As2 Ge2 Se5 [P-3m1, No. 164]
functional: hybrid DFT (HSE06)
minimum vertical separation between the two lowest conduction bands near the CBM (HSE06, up to 5 eV): 0.28 eV
in-plane averaged me* (HSE06): 0.191 m₀

Mg1 S1 Se1 Zn1 [P3m1, No. 156]
functional: the Bethe-Salpeter equation for an X-ray absorption spectrum (on r2SCAN's bands)
BSE-calculated cross-section σ at the first peak of the sulfur K-edge NEXAFS spectrum: 0.29 Mb